Computed values

Within PET-OMAD-S (machine-learned potential), Sc3InGa2N6 in C2/m is found to have a shear modulus (Hill average) of 97.45 GPa, a Young's modulus (Hill average) of 250.0 GPa, a highest zone-centre vibration of the computed cell of 631.0 cm⁻¹, an energy of mixing from ScInN2 and ScGaN2 in the R-3m structure of 21.35 meV/atom, a Poisson's ratio (Hill average) of 0.283 and a longitudinal speed of sound in a polycrystal of 7.294 km/s.
Within GFN1-xTB (tight binding), Ge₉Sn₂C in #8 is found to have a shear modulus (Hill average) of 32.15 GPa, a Young's modulus (Hill average) of 83.83 GPa and a highest zone-centre vibration of the computed cell of 506.4 cm⁻¹.
NbWSe₃Te in #156 was studied in rVV10, where its shear modulus (Hill average) equals 22.78 GPa, its Young's modulus (Hill average) equals 58.38 GPa, its elastic constant C11 equals 124.1 GPa, its elastic constant C12 equals 42.52 GPa, its elastic constant C13 equals 13.45 GPa and its elastic constant C33 equals 56.00 GPa.
Within SevenNet-l3i5 (machine-learned potential), the calcium iridium sulfide CaIrS₃ in #63 is found to have a shear modulus (Hill average) of 29.05 GPa, a Young's modulus (Hill average) of 78.33 GPa, a highest zone-centre vibration of the computed cell of 384.3 cm⁻¹, a Poisson's ratio (Hill average) of 0.348, a longitudinal speed of sound in a polycrystal of 4.660 km/s and a transverse speed of sound in a polycrystal of 2.250 km/s.
In₃Ga₂Te₃Se₂ in #12 was studied in PET-MAD-S 1.6 (machine-learned potential), where its shear modulus (Hill average) equals 23.14 GPa, its Young's modulus (Hill average) equals 59.20 GPa and its Poisson's ratio (Hill average) equals 0.279.
Within PET-MAD-S 1.6 (machine-learned potential), ordered Si₀.₃₇₅Ge₀.₆₂₅ in #215 is found to have a shear modulus (Hill average) of 44.90 GPa, a Young's modulus (Hill average) of 112.3 GPa, an energy of mixing from Si and Ge in the Fd-3m structure of 5.305 meV/atom, a Poisson's ratio (Hill average) of 0.251, a Vickers hardness (empirical estimate) of 6.780 GPa and a longitudinal speed of sound in a polycrystal of 5.626 km/s.
Within MACE-MPA-0 (machine-learned potential), the aluminum indium gallium arsenide AlInGaAs₃ in #9 is found to have a shear modulus (Hill average) of 26.69 GPa, a Young's modulus (Hill average) of 70.04 GPa, a highest zone-centre vibration of the computed cell of 331.4 cm⁻¹ and an energy of mixing from In2GaAs3 and Al2GaAs3 in the Imm2 structure of 8.286 meV/atom.
Co2Cu in C2/m was studied in MACE-MPA-0 (machine-learned potential), where its shear modulus (Hill average) equals 70.19 GPa, its Young's modulus (Hill average) equals 183.9 GPa, its Poisson's ratio (Hill average) equals 0.310, its longitudinal speed of sound in a polycrystal equals 5.356 km/s, its transverse speed of sound in a polycrystal equals 2.810 km/s and its elastic Debye temperature equals 417.0 K.
Within SevenNet-0 (machine-learned potential), SnSi2Ge3 in Imm2 is found to have a shear modulus (Hill average) of 18.80 GPa, a Young's modulus (Hill average) of 50.74 GPa, a Poisson's ratio (Hill average) of 0.350, a Vickers hardness (empirical estimate) of 2.839 GPa, a longitudinal speed of sound in a polycrystal of 4.244 km/s and a transverse speed of sound in a polycrystal of 2.040 km/s.
Within SevenNet-0 (machine-learned potential), CdAl2O4 in Cmcm is found to have a shear modulus (Hill average) of 60.70 GPa, a Young's modulus (Hill average) of 163.9 GPa, a highest zone-centre vibration of the computed cell of 690.5 cm⁻¹, a Poisson's ratio (Hill average) of 0.350, a longitudinal speed of sound in a polycrystal of 6.864 km/s and a transverse speed of sound in a polycrystal of 3.298 km/s.
In₂GaSb₂Bi in #44 was studied in PBEsol (remark: doubtful), where its shear modulus (Hill average) equals 20.64 GPa, its Young's modulus (Hill average) equals 53.46 GPa, its Poisson's ratio (Hill average) equals 0.295, its longitudinal speed of sound in a polycrystal equals 3.376 km/s, its transverse speed of sound in a polycrystal equals 1.820 km/s and its elastic Debye temperature equals 187.8 K.
Within PET-MAD-S 1.6+D3(BJ) (machine-learned potential), Bi₂Sb₂Se₃TeS₂ in #8 is found to have a shear modulus (Hill average) of 18.40 GPa, a Young's modulus (Hill average) of 46.62 GPa, a highest zone-centre vibration of the computed cell of 241.4 cm⁻¹ and an energy of mixing from Bi2Sb2Se3Te3 and Bi2Sb2Se3S3 in the Cm structure of 33.94 meV/atom.